Computed values

Task: estimate the r2SCAN molecular dynamics result for one impact of a neutral 6.8 eV Xe atom on pristine Pt(111) (impact at 45° to the surface normal on a slab at 0 K, incoming line at perpendicular distances of 1.71 and 0.47 Å from two uppermost Pt atoms) (remark: one trajectory, not a mean).
Answer: E_kin of the remaining atoms at the final time step (410 fs) 0.90 eV, potential-energy increase ΔEp in the final frame, at 410 fs 0.92 eV and final energy loss to the surrounding solid through damping after 410 fs 0.53 eV

Task: estimate the r2SCAN molecular dynamics result for one impact of a neutral 25 eV Ar atom on fluorinated monoclinic HfO2(-111), with 18.3 F per nm² (incident along the normal, aimed at a point 0.1 Å from the highest atom, which is F, on a line that passes 0.08 Å from F 1.8 Å above the top and 0.69 Å from Hf at the top, slab at 0 K) (remark: the total energy wasn't well conserved; one trajectory, not a mean).
Answer: E_kin of the remaining atoms at the final time step (393 fs) 6.85 eV, potential-energy increase ΔEp in the final frame, at 393 fs 8.67 eV and final energy loss to the surrounding solid through damping after 393 fs 9.89 eV

Q: What does r2SCAN molecular dynamics give for one impact of a neutral 25 eV Cl atom on pristine Cu(111) (incident along the normal, on a line that passes 0.71 Å from Cu at the top and 1.90 Å from Cu at the top, slab at 0 K) (remark: an atom too slow to escape was removed all the same; one trajectory, not a mean)?
A: The E_kin of the remaining atoms at the final time step (195 fs) is 8.66 eV, the potential-energy increase ΔEp in the final frame, at 195 fs is 8.35 eV and the final energy loss to the surrounding solid through damping after 195 fs is 5.01 eV.

Q: What does r2SCAN molecular dynamics give for one impact of a neutral 15 eV Ar atom on F/Si(100)-(2×1) (two F per dimer, one on each atom) (incident along the normal, on a line that passes 1.31 Å from Si 2.5 Å below the top and 0.63 Å from Si 3.9 Å below the top, slab at 0 K) (remark: one trajectory, not a mean)?
A: The E_kin of the remaining atoms at the final time step (341 fs) is 4.19 eV, the potential-energy increase ΔEp in the final frame, at 341 fs is 5.15 eV and the final energy loss to the surrounding solid through damping after 341 fs is 2.86 eV.

Task: estimate the r2SCAN molecular dynamics result for one impact of a neutral 15 eV He atom on bare W(100) (incident along the normal, on a line that passes 0.53 Å from W at the top and 1.73 Å from W 1.5 Å below the top, slab at 0 K) (remark: the error in the total energy is over a tenth of the energy lost; one trajectory, not a mean).
Answer: E_kin of the remaining atoms at the final time step (96 fs) 0.29 eV, potential-energy increase ΔEp in the final frame, at 96 fs 0.57 eV and final energy loss to the surrounding solid through damping after 96 fs 0.01 eV

Q: What does r2SCAN molecular dynamics give for one impact of a neutral 50 eV Ar atom on rearranged form of amorphous Si3N4 with NH2 and NH (incident along the normal, on a line that passes 1.12 Å from N 4.2 Å below the top and 0.41 Å from Si 5.2 Å below the top, slab at 0 K) (remark: one trajectory, not a mean; a learned potential made the glass)?
A: The E_kin of the remaining atoms at the final time step (451 fs) is 6.93 eV, the potential-energy increase ΔEp in the final frame, at 451 fs is 6.26 eV and the final energy loss to the surrounding solid through damping after 451 fs is 34.91 eV.